Within HSE06 on r2SCAN geometries, the 24 Ga atoms in amorphous InGaZnO4 (cooled at 270 K/ps) (defect-free, quenched sample 4) (remark: such values missed their lab check; a learned potential made the glass) is found to have a mean size of the quadrupole coupling C_Q of ⁷¹Ga (over all) of 15.8 MHz, a mean size of the quadrupole coupling C_Q of ⁷¹Ga (over the 12 bonded to 4 O) of 16.1 MHz and a mean size of the quadrupole coupling C_Q of ⁷¹Ga (over the 11 bonded to 5 O) of 14.6 MHz.
Within ωB97M-V//r2SCAN+rVV10, H2O adsorbed on fluorinated monoclinic ZrO2(001), with 7.5 bridging F per nm² (coverage 0.93 per nm², intact) (remark: not checked against measurements) is found to have an adsorption energy (negative if bound) of -1.25 eV.
Within HISS, hydrogen interstitial defect in a-In-Zn-O, In/Zn = 1/1 (162-atom supercell, sample 5) (remark: a learned potential made the glass; not checked against measurements) is found to have a transition level below conduction band (+1/-1, between each charge's most stable site, counting only the hydride at -1) of -0.75 eV and a transition level below conduction band (+1/-1, between each charge's most stable site) of -0.62 eV.
Within RPBE + defect scattering theory, interstitial Mn in CoSi2 (Fm-3m) (remark: not checked against measurements; the functionals differ widely) is found to have a residual resistivity in the dilute limit of 8.93 μΩ cm per at.%.
Within r2SCAN+rVV10 on rescaled r2SCAN geometries, migration of the hydrogen interstitial in hexagonal Ru (P63/mmc) (remark: the same calculation in r2SCAN missed its lab check on activation energies) is found to have a migration barrier for diffusion in three dimensions (without zero-point energy) of 0.70 eV and a migration barrier for diffusion in three dimensions (with zero-point energy from r2SCAN) of 0.74 eV.
Tricarbonyl(trimethylenemethane)ruthenium adsorbed on a full inhibitor layer of tris(dimethylamino)(methyl)silane (bound by SiMe(NMe2)3 + H* → SiC5H15N2* + C2H7N; 0.7 per nm²) on methylated amorphous SiO2 (a model of SiOCH), with 2.8 Si-CH3 and 1.4 OH per nm² (1.45 nm² cell) was studied in rev-vdW-DF2//r2SCAN+rVV10 (remark: not checked against measurements; one patch of a glass that a learned potential made; the slab may have a lower form), where its molecular adsorption energy (negative if bound) equals -0.50 eV.
Within r2SCAN-D4/SMD//B3LYP-D4, F⁻-assisted hydrolysis of the Si–O bond in Si(OH)2F-OSi(OH)3 (SiO2 cluster model) in aqueous solution (3 additional explicit water molecules, 1 M etchant, associative mechanism) (remark: this method missed its lab check) is found to have a Gibbs energy of the reactant complex relative to the separated reactants (25 °C) of -24.5 kJ/mol, a Gibbs energy of the first intermediate relative to the separated reactants (adduct, 25 °C) of 7.4 kJ/mol, a Gibbs energy of the second transition state relative to the separated reactants (H transfer, 25 °C) of 14.7 kJ/mol, a Gibbs energy of the second intermediate relative to the separated reactants (adduct, 25 °C) of 12.1 kJ/mol, a Gibbs energy of the third transition state relative to the separated reactants (Si-O breaks and H transfer, 25 °C) of 36.8 kJ/mol and a Gibbs energy of the product complex relative to the separated reactants (25 °C) of -9.7 kJ/mol.
Within B2GP-PLYP-D3(BJ)//ωB97X-D3(BJ), the gas-phase dissociative electron attachment e⁻ + Cr(PF3)3 → Cr(PF3)2 + PF3⁻ (remark: not checked against measurements; a ground state's spin is unsure; spin-contaminated) is found to have a thermochemical threshold energy at 0 K of 1.56 eV.